First-principles data

Task: estimate the DFT-r2SCAN result for monoclinic SrCaCuO$_3$ (C2/m).
Answer: heat capacity per unit mass at constant volume and 298 K 0.527 kJ/(kg K)

Q: What does DFT-r2SCAN give for TlBS2 (R-3m)?
A: The heat capacity per unit mass at constant volume and 298 K is 0.288 kJ/(kg K).

Task: estimate the DFT-r2SCAN result for rhombohedral thallous iodate (TlIO$_3$) (R3m).
Answer: heat capacity per unit mass at constant volume and 298 K 0.273 kJ/(kg K)

Q: What does r²SCAN+rVV10 give for rhombohedral ordered Sr$_{0.5}$Ca$_{0.5}$Y$_2$S$_4$ (R3m)?
A: The heat capacity per unit mass at constant volume and 298 K is 0.436 kJ/(kg K).

Q: What does r²SCAN+U give for perovskite RbMnF3 (Pm-3m)?
A: The heat capacity per unit mass at constant volume and 298 K is 0.576 kJ/(kg K).

Task: estimate the r²SCAN+rVV10 result for MgGeSb2 (I-42d).
Answer: heat capacity per unit mass at constant volume and 298 K 0.276 kJ/(kg K)

Task: estimate the DFT-r2SCAN result for tetragonal holmium orthovanadate (HoVO$_4$) (I4$_1$/amd).
Answer: heat capacity per unit mass at constant volume and 298 K 0.396 kJ/(kg K)

Task: estimate the r²SCAN+U result for BaMn2O4 (P21/m).
Answer: heat capacity per unit mass at constant volume and 298 K 0.446 kJ/(kg K)

Q: What does r²SCAN+U give for rhombohedral AgFe(CO$_3$)$_2$ (R$\bar{3}$)?
A: The heat capacity per unit mass at constant volume and 298 K is 0.557 kJ/(kg K).

Task: estimate the DFT-r2SCAN result for rhombohedral ZnGaPS (R3m).
Answer: heat capacity per unit mass at constant volume and 298 K 0.446 kJ/(kg K)

Task: estimate the DFT-r2SCAN result for AgPtRhO4 (Imma).
Answer: heat capacity per unit mass at constant volume and 298 K 0.279 kJ/(kg K)

Task: estimate the r²SCAN+rVV10 result for rhombohedral CdAlAsSe (R3m).
Answer: heat capacity per unit mass at constant volume and 298 K 0.314 kJ/(kg K)

Task: estimate the r²SCAN+rVV10 result for monoclinic ordered Ba$_{0.5}$Sr$_{0.25}$Ca$_{0.25}$Se (P2/m).
Answer: heat capacity per unit mass at constant volume and 298 K 0.270 kJ/(kg K)

Task: estimate the r²SCAN+rVV10 result for Na6MnSe4 (P63mc).
Answer: heat capacity per unit mass at constant volume and 298 K 0.516 kJ/(kg K)

Task: estimate the r²SCAN+U result for MgCoFe4O8 (R3m).
Answer: heat capacity per unit mass at constant volume and 298 K 0.613 kJ/(kg K)

Task: estimate the DFT-r2SCAN result for CaFe2O4-type strontium yttrium oxide.
Answer: heat capacity per unit mass at constant volume and 298 K 0.443 kJ/(kg K)

Q: What does r²SCAN+U give for beta-chromium(III) arsenate?
A: The heat capacity per unit mass at constant volume and 298 K is 0.542 kJ/(kg K).

Q: What does DFT-r2SCAN give for β-magnesium sulphate?
A: The heat capacity per unit mass at constant volume and 298 K is 0.785 kJ/(kg K).

Q: What does r²SCAN+U give for α-quartz-type ferric phosphate?
A: The heat capacity per unit mass at constant volume and 298 K is 0.646 kJ/(kg K).

Q: What does DFT-r2SCAN give for SrSn(PO4)2 (C2/c)?
A: The heat capacity per unit mass at constant volume and 298 K is 0.499 kJ/(kg K).

Q: What does r²SCAN+U give for monoclinic Co$_3$Se$_4$O$_{10}$Cl$_2$ (C2/m)?
A: The heat capacity per unit mass at constant volume and 298 K is 0.521 kJ/(kg K).

Q: What does DFT-r2SCAN give for kesterite copper zinc silicon selenide?
A: The heat capacity per unit mass at constant volume and 298 K is 0.346 kJ/(kg K).

Q: What does DFT-r2SCAN give for monoclinic Cu$_2$Nb$_8$O$_{21}$ (C2/m)?
A: The heat capacity per unit mass at constant volume and 298 K is 0.478 kJ/(kg K).

Q: What does r²SCAN+rVV10 give for Ca2MgBi2 (Cmc21)?
A: The heat capacity per unit mass at constant volume and 298 K is 0.229 kJ/(kg K).